TiF [Fm-3m] (at 10 GPa) was studied in MACE-MPA-0 (machine-learned potential), where its enthalpy relative to the P42/mmc structure equals 316.0 meV/atom.